{"formula": "Mg₃Br₅Cl", "case": "two-dimensional (2D) nanosheet", "xc": "PBEsol", "remark": "doubtful: the cell and its end members may not have kept one structure", "alloy formation energy referenced to the corresponding MgCl₂ and MgBr₂ sheets [meV per atom]": 2.380}
{"formula": "ordered Si₀.₅Ge₂.₅N₄", "sg": "Pm", "case": "neutral H interstitial (Hᵢ), 28-atom cell, from the pure elements", "xc": "LDA", "remark": "doubtful: the cell, or its vacuum, may be too small for this result", "E_form [eV]": 2.0}
{"formula": "SiSn", "sg": "Pmma", "case": "(001) surface, 18.3 Å film, hydrogen-capped", "xc": "PBE", "remark": "doubtful: the gap is so narrow that the bands may be crossed or inverted", "calculated band-gap energy [eV]": 0.0}
{"formula": "Sr₂Co₂O₅", "sg": "P4/mmm", "case": "substitutional N impurity at the O site (NO) (site 2 of 2), 20% N", "xc": "PBEsol", "cell spin magnetic moment [μB]": 4.22, "largest single-site spin moment (m_max) [μB]": 1.856}
{"formula": "CoNiSi2", "sg": "P21", "case": "(001) surface, 4.4 Å film", "xc": "r2SCAN", "calculated band-gap energy [eV]": 0.0}
{"formula": "HfIr₃Co₂RhAs₄", "sg": "Amm2", "xc": "PBE", "mean density of states in a window of roughly ±0.4 eV centred on E_F [states/eV per atom]": 0.613, "formation energy referenced to the Amm2 phases of HfIr₃Rh₃As₄ and HfIr₃Co₃As₄ [meV per atom]": 13.21}
{"formula": "SnGeSi₄", "sg": "Imm2", "case": "(010) surface plane, 6.0 Å film, hydrogen-capped", "xc": "LDA", "IP [eV]": 4.5}
{"formula": "CuH₂AsO₄", "sg": "Pna2₁", "case": "neutral H vacancy (VH) (site 1 of 2), 32-atom cell, from the pure elements", "xc": "PBE", "E_form [eV]": 0.8}
{"formula": "LuNbO₄", "sg": "P2/c", "case": "(001) surface plane, 7.8 Å film", "xc": "MACE-MPA-0 (machine-learned potential)", "E_surf [J m-2]": 0.9}
{"formula": "ordered Cd₀.₅Zn₀.₅Se₀.₅Te₀.₅", "sg": "R3m", "case": "(11-20) surface plane, 4.3 Å film", "xc": "WC", "remark": "doubtful: it includes the strain energy of another functional's geometry", "E_surf [J m-2]": 0.3}
{"formula": "ordered W₀.₇₅Mo₀.₂₅Se₁.₅Te₀.₅", "sg": "P3m1", "case": "substitutional Sb impurity at the Te site (SbTe) (site 2 of 2), 1 in 8", "xc": "PBE+D3(BJ)", "substitutional energy [eV]": 1.1}
{"formula": "tetragonal LaC₂", "case": "(110) surface plane, 11.2 Å film", "xc": "PBE", "mean density of states in a window of roughly ±0.2 eV centred on E_F [states/eV per atom]": 0.375}